Calculations on gaseous NbH5 with PBE0-D3(BJ) yield a shortest center-to-ligand Nb-H distance of 1.712 angstrom, a r_max(Nb–H), central atom to ligand of 1.774 angstrom, a q_IAO of the central Nb of 0.98 e and a QTAIM charge on the central Nb of 1.91 e.